Relaxed structures from a DFT study of a Ga vacancy near the interface of pseudomorphic Al0.5Ga0.5N on GaN(0001)

They can include metastable forms and reference structures, such as a clean host or a free molecule. Learned potentials proposed many of the starting structures, and made any amorphous part.

A periodic cell (Al80Ga239N320, charge +1), relaxed in HSE06:
639
Lattice="12.7344 11.0283 0 -12.7344 11.0283 0 0 0 25.6158" pbc="T T T"
N 0 1.839 0.724
N -4.778 4.594 0.68
N -1.592 4.597 0.724
N 1.588 4.594 0.68
N 4.777 4.597 0.727
N -6.37 7.35 0.68
N -3.183 7.353 0.724
N -0.005 7.352 0.679
N 3.185 7.355 0.725
N 6.365 7.353 0.68
N -11.141 10.109 0.724
N -7.962 10.106 0.678
N -4.774 10.109 0.724
N -1.595 10.109 0.68
N 1.592 10.112 0.724
N 4.773 10.11 0.679
N 7.961 10.112 0.724
N 11.14 10.109 0.68
N -9.554 12.865 0.68
N -6.365 12.867 0.725
N -3.185 12.865 0.679
N 0.001 12.868 0.725
N 3.181 12.866 0.68
N 6.369 12.868 0.725
N 9.548 12.866 0.68
N -4.777 15.622 0.68
N -1.589 15.625 0.724
N 1.59 15.622 0.68
N 4.777 15.624 0.724
N -3.18 18.383 0.723
N -0.002 18.379 0.68
N 3.185 18.381 0.724
Ga -3.19 3.674 1.33
Ga 0.001 3.678 1.341
Ga 3.177 3.673 1.326
Ga -4.781 6.43 1.331
Ga -1.589 6.437 1.343
Ga 1.584 6.432 1.325
Ga 4.78 6.438 1.34
Ga -9.547 9.192 1.343
Ga -6.373 9.186 1.33
Ga -3.179 9.193 1.344
Ga -0.006 9.189 1.33
Ga 3.188 9.197 1.341
Ga 6.362 9.191 1.327
Ga 9.556 9.194 1.343
Ga -11.141 11.948 1.341
Ga -7.965 11.941 1.324
Ga -4.769 11.948 1.341
Ga -1.596 11.945 1.33
Ga 4.77 11.946 1.331
Ga 11.136 11.945 1.33
Ga 1.596 11.952 1.344
Ga 7.963 11.952 1.344
Ga -6.361 14.707 1.34
Ga -3.186 14.701 1.327
Ga 0.006 14.708 1.344
Ga 3.178 14.702 1.331
Ga 6.371 14.708 1.344
Ga -4.778 17.461 1.324
Ga -1.586 17.465 1.343
Ga 1.587 17.458 1.331
Ga 4.78 17.464 1.344
Ga -0.006 20.215 1.33
N -3.187 3.675 3.293
N -0.002 3.676 3.299
N 3.18 3.675 3.295
N -4.778 6.432 3.293
N -1.592 6.434 3.301
N 1.586 6.435 3.288
N 4.777 6.437 3.303
N -9.55 9.19 3.301
N -6.369 9.188 3.293
N -3.182 9.191 3.301
N -0.003 9.191 3.293
N 3.184 9.196 3.299
N 6.365 9.194 3.29
N 9.553 9.193 3.301
N -11.144 11.946 3.299
N -7.962 11.942 3.287
N -4.771 11.946 3.298
N -1.594 11.947 3.293
N 1.593 11.95 3.301
N 4.773 11.947 3.294
N 7.96 11.95 3.301
N 11.14 11.947 3.293
N -6.364 14.705 3.303
N -3.183 14.702 3.29
N 0.002 14.706 3.301
N 3.181 14.703 3.293
N 6.368 14.706 3.301
N -4.774 17.463 3.287
N -1.589 17.463 3.301
N 1.59 17.46 3.293
N 4.777 17.462 3.301
N -0.003 20.217 3.293
Ga -0.003 1.837 3.925
Ga -4.776 4.596 3.93
Ga -1.596 4.595 3.925
Ga 1.584 4.6 3.917
Ga 4.774 4.595 3.906
Ga -6.367 7.351 3.93
Ga -3.187 7.351 3.926
Ga -0.004 7.355 3.928
Ga 3.175 7.358 3.913
Ga 6.375 7.359 3.916
Ga -11.145 10.106 3.925
Ga -7.959 10.105 3.928
Ga -4.777 10.106 3.925
Ga -1.593 10.111 3.929
Ga 1.588 10.112 3.925
Ga 4.776 10.113 3.928
Ga 7.959 10.112 3.925
Ga 11.144 10.111 3.929
Ga -9.551 12.858 3.916
Ga -6.368 12.857 3.912
Ga -3.182 12.866 3.928
Ga -0.001 12.867 3.926
Ga 3.184 12.868 3.93
Ga 6.366 12.867 3.927
Ga 9.551 12.868 3.93
Ga -4.767 15.628 3.915
Ga -1.59 15.624 3.925
Ga 1.593 15.624 3.93
Ga 4.774 15.623 3.927
Ga -3.181 18.383 3.924
Ga 0.002 18.381 3.929
Ga 3.182 18.378 3.926
N 0.001 1.839 5.889
N -4.777 4.595 5.89
N -1.594 4.596 5.888
N 1.586 4.601 5.878
N 4.775 4.595 5.896
N -6.368 7.351 5.89
N -3.186 7.352 5.888
N -0.003 7.354 5.89
N 3.175 7.355 5.876
N 6.375 7.356 5.877
N -11.143 10.108 5.888
N -7.96 10.106 5.89
N -4.777 10.107 5.888
N -1.594 10.111 5.89
N 1.589 10.11 5.888
N 4.775 10.108 5.891
N 7.96 10.111 5.888
N 11.144 10.111 5.89
N -9.549 12.859 5.878
N -6.37 12.858 5.875
N -3.186 12.868 5.89
N -0.002 12.867 5.888
N 3.183 12.866 5.89
N 6.366 12.866 5.888
N 9.552 12.867 5.89
N -4.769 15.63 5.877
N -1.591 15.624 5.887
N 1.592 15.623 5.89
N 4.774 15.622 5.888
N -3.182 18.383 5.888
N 0.001 18.38 5.889
N 3.183 18.379 5.888
Ga -3.186 3.677 6.52
Ga -0.005 3.677 6.516
Ga 3.179 3.674 6.465
Ga -4.777 6.432 6.521
Ga -1.596 6.434 6.519
Ga 1.587 6.437 6.513
Ga 4.775 6.439 6.464
Ga -9.553 9.186 6.519
Ga -6.367 9.186 6.52
Ga -3.185 9.189 6.519
Ga -0.003 9.194 6.519
Ga 3.18 9.194 6.516
Ga 6.37 9.195 6.516
Ga 9.552 9.193 6.519
Ga -11.145 11.943 6.516
Ga -7.96 11.941 6.513
Ga -4.776 11.943 6.515
Ga -1.592 11.948 6.52
Ga 1.59 11.95 6.52
Ga 4.775 11.949 6.521
Ga 7.958 11.95 6.52
Ga 11.142 11.948 6.521
Ga -6.362 14.701 6.462
Ga -3.18 14.706 6.516
Ga 0.001 14.704 6.519
Ga 3.184 14.704 6.521
Ga 6.365 14.704 6.521
Ga -4.771 17.465 6.512
Ga -1.589 17.462 6.519
Ga 1.592 17.46 6.521
Ga 4.774 17.459 6.521
Ga 0 20.217 6.52
N 2.975 3.554 8.402
N 4.776 6.677 8.403
N -6.158 14.583 8.399
N -3.188 3.676 8.479
N -0.012 3.676 8.482
N -4.777 6.432 8.48
N -1.596 6.433 8.482
N 1.581 6.44 8.48
N -9.554 9.185 8.482
N -6.367 9.186 8.48
N -3.183 9.187 8.481
N -0.003 9.194 8.48
N 3.176 9.201 8.482
N 6.373 9.203 8.479
N 9.552 9.194 8.482
N -11.15 11.936 8.482
N -7.96 11.935 8.479
N -4.771 11.937 8.481
N -1.594 11.949 8.48
N 4.774 11.948 8.48
N 11.142 11.949 8.48
N 1.589 11.952 8.481
N 7.959 11.952 8.481
N -3.173 14.705 8.479
N 0.002 14.704 8.481
N 3.184 14.704 8.48
N 6.365 14.704 8.482
N -4.766 17.469 8.479
N -1.59 17.461 8.482
N 1.592 17.46 8.48
N 4.774 17.459 8.482
N -0.003 20.215 8.479
Ga -0.005 1.836 9.118
Ga -4.779 4.595 9.114
Ga -1.608 4.598 9.118
Ga 1.545 4.629 9.139
Ga -6.368 7.347 9.114
Ga -3.19 7.35 9.117
Ga -0.017 7.363 9.116
Ga 3.129 7.378 9.141
Ga 6.421 7.381 9.138
Ga -11.148 10.093 9.118
Ga -7.959 10.089 9.116
Ga -4.774 10.094 9.118
Ga -1.595 10.112 9.114
Ga 1.58 10.121 9.118
Ga 4.776 10.116 9.115
Ga 7.967 10.122 9.117
Ga 11.146 10.113 9.114
Ga -9.547 12.807 9.139
Ga -6.375 12.807 9.14
Ga -3.181 12.865 9.114
Ga -0.003 12.868 9.117
Ga 3.184 12.869 9.114
Ga 6.365 12.868 9.117
Ga 9.551 12.87 9.114
Ga -1.579 15.626 9.117
Ga 1.596 15.623 9.114
Ga 4.773 15.621 9.117
Ga -4.727 15.658 9.137
Ga -3.168 18.39 9.118
Ga 0.004 18.379 9.114
Ga 3.182 18.373 9.117
N -0.003 1.837 11.078
N -4.776 4.596 11.071
N -1.6 4.595 11.077
N 1.583 4.602 11.079
N -3.189 7.35 11.077
N -6.367 7.352 11.072
N 0 7.354 11.073
N 3.17 7.357 11.084
N 6.377 7.36 11.078
N -11.147 10.103 11.077
N -7.959 10.109 11.073
N -4.78 10.104 11.077
N -1.593 10.111 11.072
N 1.584 10.111 11.077
N 4.776 10.11 11.072
N 7.959 10.111 11.077
N 11.145 10.111 11.072
N -9.55 12.857 11.079
N -6.372 12.854 11.083
N -3.184 12.868 11.072
N -0.006 12.866 11.077
N 3.184 12.867 11.071
N 6.364 12.865 11.077
N 9.553 12.869 11.071
N -4.766 15.63 11.077
N -1.592 15.623 11.077
N 1.594 15.624 11.071
N 4.771 15.621 11.077
N -3.187 18.38 11.078
N 0.001 18.381 11.071
N 3.18 18.377 11.077
N 4.769 4.595 11.341
Ga 3.125 3.644 11.737
Ga -3.192 3.675 11.718
Ga -0.016 3.674 11.712
Ga -4.781 6.43 11.717
Ga -1.596 6.435 11.709
Ga 1.579 6.437 11.734
Ga 4.775 6.497 11.721
Ga -9.551 9.186 11.708
Ga -6.371 9.184 11.719
Ga -3.182 9.188 11.707
Ga -0.007 9.192 11.719
Ga 3.179 9.208 11.711
Ga 6.369 9.206 11.723
Ga 9.554 9.194 11.708
Ga -11.153 11.935 11.712
Ga -7.963 11.935 11.734
Ga -4.765 11.936 11.711
Ga -1.594 11.945 11.717
Ga 11.136 11.945 11.718
Ga 1.591 11.953 11.707
Ga 4.772 11.95 11.717
Ga 7.96 11.953 11.707
Ga -6.315 14.675 11.719
Ga -3.172 14.7 11.722
Ga 0.005 14.706 11.707
Ga 3.181 14.703 11.717
Ga 6.366 14.706 11.706
Ga -4.77 17.466 11.733
Ga -1.588 17.463 11.708
Ga 1.589 17.459 11.717
Ga 4.776 17.46 11.706
Ga -0.005 20.214 11.718
N -3.216 3.659 13.684
N 0.027 3.694 13.662
N 3.143 3.654 13.697
N -4.807 6.416 13.683
N 1.559 6.417 13.691
N -1.563 6.451 13.661
N 4.804 6.46 13.67
N -9.522 9.207 13.661
N -6.399 9.172 13.684
N -3.154 9.208 13.66
N -0.032 9.174 13.684
N 3.212 9.21 13.661
N 6.337 9.175 13.685
N 9.581 9.209 13.66
N -7.991 11.928 13.691
N -1.624 11.93 13.683
N 4.744 11.93 13.683
N 11.111 11.93 13.683
N -11.114 11.963 13.662
N -4.746 11.964 13.661
N 1.62 11.966 13.659
N 7.989 11.966 13.66
N -6.331 14.718 13.669
N -3.214 14.687 13.684
N 0.03 14.722 13.66
N 3.152 14.687 13.683
N 6.396 14.722 13.659
N -4.806 17.445 13.69
N 1.56 17.444 13.683
N -1.562 17.479 13.66
N 4.805 17.479 13.659
N -0.032 20.2 13.684
Ga -0.001 1.838 14.284
Al -4.779 4.594 14.267
Ga -1.595 4.598 14.284
Al 1.58 4.596 14.278
Ga 4.776 4.597 14.283
Al -6.37 7.35 14.267
Ga -3.184 7.353 14.282
Al -0.007 7.354 14.272
Ga 3.178 7.361 14.291
Al 6.37 7.358 14.277
Ga -11.142 10.107 14.284
Al -7.962 10.103 14.272
Ga -4.774 10.107 14.283
Al -1.595 10.109 14.268
Ga 1.59 10.114 14.283
Al 4.773 10.112 14.27
Ga 7.963 10.114 14.283
Al 11.141 10.109 14.268
Al -9.556 12.857 14.278
Ga -6.364 12.859 14.291
Al -3.185 12.865 14.27
Ga 0.001 12.869 14.281
Al 3.181 12.867 14.267
Ga 6.368 12.869 14.28
Al 9.548 12.867 14.268
Al -4.77 15.625 14.276
Ga -1.587 15.626 14.283
Al 1.59 15.623 14.267
Ga 4.777 15.624 14.28
Ga -3.177 18.385 14.285
Al -0.001 18.379 14.268
Ga 3.185 18.38 14.281
N 0.028 1.855 16.239
N -4.809 4.577 16.162
N -1.565 4.612 16.238
N 1.557 4.577 16.168
N 4.803 4.612 16.236
N -6.401 7.333 16.162
N -0.034 7.334 16.164
N 6.334 7.335 16.166
N -3.156 7.369 16.237
N 3.21 7.37 16.242
N -11.115 10.126 16.238
N -7.993 10.09 16.164
N -4.748 10.126 16.238
N -1.626 10.091 16.162
N 1.619 10.126 16.238
N 4.742 10.091 16.163
N 7.987 10.126 16.238
N 11.109 10.091 16.162
N -9.585 12.846 16.168
N -3.218 12.848 16.163
N 3.15 12.848 16.161
N 9.517 12.848 16.162
N -6.34 12.882 16.241
N 0.027 12.883 16.237
N 6.395 12.883 16.237
N -4.808 15.605 16.166
N -1.564 15.64 16.238
N 1.558 15.605 16.161
N 4.803 15.64 16.236
N -3.155 18.398 16.239
N -0.034 18.362 16.162
N 3.211 18.397 16.237
Ga -3.195 3.671 16.808
Al 0.002 3.679 16.807
Ga 3.172 3.671 16.812
Ga -4.786 6.428 16.808
Al -1.589 6.437 16.805
Ga 1.579 6.429 16.813
Al 4.78 6.437 16.807
Al -9.547 9.192 16.805
Ga -6.377 9.183 16.809
Al -3.179 9.193 16.804
Ga -0.011 9.187 16.809
Al 3.188 9.196 16.806
Ga 6.357 9.188 16.811
Al 9.556 9.195 16.805
Al -11.14 11.949 16.807
Ga -7.969 11.939 16.813
Al -4.77 11.949 16.806
Ga -1.601 11.942 16.808
Ga 4.765 11.944 16.808
Ga 11.131 11.942 16.809
Al 1.596 11.952 16.803
Al 7.963 11.952 16.803
Al -6.363 14.708 16.807
Ga -3.192 14.698 16.811
Al 0.005 14.708 16.803
Ga 3.174 14.699 16.807
Al 6.371 14.708 16.802
Ga -4.784 17.457 16.812
Al -1.586 17.465 16.805
Ga 1.582 17.456 16.808
Al 4.78 17.464 16.803
Ga -0.011 20.213 16.809
N 0.033 3.696 18.698
N -1.559 6.453 18.697
N 4.808 6.453 18.698
N -9.518 9.21 18.697
N -3.151 9.21 18.696
N 3.217 9.211 18.698
N 9.584 9.21 18.697
N -11.11 11.967 18.698
N -4.742 11.967 18.698
N 1.625 11.967 18.696
N 7.992 11.967 18.696
N -6.335 14.725 18.698
N 0.033 14.724 18.696
N 6.4 14.724 18.695
N -1.559 17.481 18.697
N 4.809 17.481 18.696
N -3.216 3.658 18.765
N 3.151 3.658 18.767
N -4.808 6.415 18.765
N 1.559 6.416 18.768
N -6.4 9.172 18.766
N -0.033 9.173 18.766
N 6.335 9.173 18.767
N -7.991 11.929 18.768
N -1.624 11.929 18.765
N 4.743 11.929 18.765
N 11.11 11.929 18.766
N -3.216 14.686 18.767
N 3.151 14.686 18.765
N -4.808 17.444 18.767
N 1.559 17.443 18.765
N -0.033 20.2 18.765
Ga 0.007 1.843 19.338
Al -4.783 4.592 19.335
Ga -1.586 4.6 19.337
Al 1.584 4.592 19.337
Ga 4.783 4.6 19.339
Al -6.374 7.348 19.335
Al -0.008 7.35 19.336
Al 6.361 7.35 19.337
Ga -3.177 7.357 19.336
Ga 3.191 7.358 19.338
Ga -11.135 10.113 19.337
Al -7.966 10.105 19.336
Ga -4.768 10.114 19.337
Al -1.599 10.106 19.335
Ga 1.599 10.115 19.337
Al 4.769 10.107 19.336
Ga 7.967 10.115 19.337
Al 11.136 10.106 19.335
Al -9.558 12.863 19.337
Ga -6.359 12.871 19.338
Al -3.19 12.863 19.336
Ga 0.008 12.872 19.336
Al 3.177 12.864 19.334
Ga 6.375 12.872 19.335
Al 9.544 12.863 19.335
Al -4.782 15.62 19.337
Ga -1.584 15.629 19.337
Al 1.586 15.62 19.334
Ga 4.783 15.628 19.335
Ga -3.175 18.386 19.337
Al -0.006 18.377 19.335
Ga 3.191 18.385 19.336
N -4.811 4.575 21.226
N 1.556 4.575 21.228
N -6.403 7.332 21.226
N -0.036 7.333 21.228
N 6.331 7.332 21.228
N -7.995 10.089 21.227
N -1.628 10.089 21.227
N 4.74 10.09 21.227
N 11.107 10.09 21.227
N -9.586 12.847 21.228
N -3.219 12.846 21.227
N 3.148 12.847 21.226
N 9.515 12.847 21.227
N -4.811 15.604 21.228
N 1.556 15.603 21.226
N -0.035 18.361 21.226
N 0.029 1.856 21.297
N -1.563 4.613 21.297
N 4.805 4.613 21.298
N -3.154 7.37 21.296
N 3.213 7.37 21.297
N -11.113 10.127 21.297
N -4.746 10.127 21.296
N 1.621 10.128 21.296
N 7.989 10.127 21.296
N -6.338 12.884 21.297
N 0.03 12.884 21.296
N 6.397 12.884 21.296
N -1.562 15.641 21.296
N 4.805 15.641 21.295
N -3.154 18.398 21.297
N 3.213 18.398 21.296
Ga -3.195 3.671 21.864
Al 0.004 3.679 21.866
Ga 3.173 3.671 21.865
Ga -4.786 6.427 21.864
Al -1.588 6.437 21.865
Ga 1.581 6.428 21.864
Al 4.78 6.437 21.866
Al -9.546 9.193 21.865
Ga -6.378 9.184 21.864
Al -3.179 9.193 21.865
Ga -0.011 9.185 21.864
Al 3.188 9.195 21.866
Ga 6.357 9.186 21.864
Al 9.556 9.194 21.865
Ga -7.97 11.941 21.864
Ga -1.602 11.942 21.864
Ga 4.765 11.943 21.864
Ga 11.131 11.942 21.864
Al -11.138 11.95 21.866
Al -4.77 11.95 21.866
Al 1.597 11.951 21.865
Al 7.963 11.951 21.865
Al -6.362 14.708 21.866
Ga -3.194 14.699 21.864
Al 0.005 14.708 21.865
Ga 3.173 14.699 21.863
Al 6.372 14.708 21.865
Ga -4.786 17.456 21.864
Al -1.587 17.465 21.865
Ga 1.581 17.456 21.864
Al 4.78 17.464 21.865
Ga -0.011 20.213 21.864
N -3.218 3.657 23.822
N 0.034 3.697 23.761
N 3.149 3.657 23.824
N -4.81 6.414 23.822
N 1.557 6.414 23.823
N -1.558 6.454 23.76
N 4.81 6.454 23.762
N -9.516 9.21 23.76
N -6.401 9.17 23.822
N -3.149 9.211 23.76
N -0.035 9.172 23.822
N 3.218 9.212 23.761
N 6.333 9.172 23.823
N 9.586 9.212 23.76
N -7.993 11.928 23.823
N -1.626 11.928 23.822
N 4.741 11.929 23.822
N 11.108 11.928 23.822
N -11.108 11.968 23.761
N -4.741 11.968 23.761
N 1.627 11.969 23.76
N 7.993 11.969 23.76
N -6.333 14.725 23.762
N -3.217 14.685 23.823
N 0.035 14.725 23.76
N 3.149 14.685 23.822
N 6.402 14.725 23.76
N -4.809 17.443 23.823
N 1.558 17.442 23.822
N -1.557 17.482 23.76
N 4.81 17.482 23.76
N -0.034 20.199 23.822
Ga 0.004 1.841 24.386
Al -4.78 4.593 24.396
Ga -1.588 4.599 24.387
Al 1.587 4.593 24.395
Ga 4.78 4.599 24.387
Al -6.371 7.35 24.396
Ga -3.18 7.356 24.387
Al -0.006 7.351 24.395
Ga 3.188 7.357 24.386
Al 6.364 7.352 24.395
Ga -11.138 10.112 24.387
Al -7.963 10.106 24.395
Ga -4.771 10.111 24.387
Al -1.596 10.108 24.396
Ga 1.596 10.114 24.387
Al 4.771 10.109 24.395
Ga 7.964 10.114 24.387
Al 11.139 10.108 24.396
Al -9.555 12.864 24.395
Ga -6.362 12.869 24.386
Al -3.187 12.864 24.395
Ga 0.005 12.87 24.387
Al 3.18 12.865 24.396
Ga 6.372 12.87 24.387
Al 9.546 12.865 24.396
Al -4.778 15.622 24.395
Ga -1.586 15.627 24.386
Al 1.588 15.622 24.396
Ga 4.78 15.627 24.387
Ga -3.177 18.385 24.386
Al -0.003 18.379 24.396
Ga 3.189 18.383 24.387
